Mg₅PdIn₂ (space group I4/mmm, no. 139), under biaxial strain of +1% in the (001) plane by DFT-PBEsol => energy relative to the unstrained cell 1.264 meV/atom, mean in-plane stress, positive in tension 0.963 GPa
SrMgAg2In2 (space group P-3m1), -0.5% biaxial strain in the (0001) plane by DFT-PBEsol (remark: doubtful) => energy relative to the unstrained cell 0.589 meV/atom
Mg₅ZnSe₃Te₃ (space group P3m1, no. 156), under biaxial strain of -0.75% in the (112̄0) plane by PET-MAD-S 1.6 (machine-learned potential) => energy relative to the unstrained cell 0.721 meV/atom, mean in-plane stress, positive in tension -0.512 GPa
MnPt7 (space group Cmmm), -0.75% biaxial strain in the (001) plane by SevenNet-l3i5 (machine-learned potential) => energy relative to the unstrained cell 1.262 meV/atom, mean in-plane stress, positive in tension -1.776 GPa
RuO₄ (space group C2/c, no. 15), uniaxial [100] strain of +1.5%, laterally clamped by MACE-MPA-0+D3(BJ) (machine-learned potential) => energy relative to the unstrained cell 0.460 meV/atom, uniaxial stress, positive in tension 0.590 GPa
CuAu-ordered CuInS₂, uniaxial [110] strain of +1%, laterally clamped by DFT-PBEsol => energy relative to the unstrained cell 0.468 meV/atom, uniaxial stress, positive in tension 0.934 GPa
Ta₃VCo₂ (space group Fmm2, no. 42), uniaxial [001] strain of +1.5%, laterally clamped by MACE-MPA-0 (machine-learned potential) => energy relative to the unstrained cell 3.577 meV/atom, uniaxial stress, positive in tension 4.953 GPa
CuAlTe2 (space group I-42d), +3% biaxial strain in the (001) plane by PET-OMAD-S (machine-learned potential) => energy relative to the unstrained cell 9.052 meV/atom, mean in-plane stress, positive in tension 1.788 GPa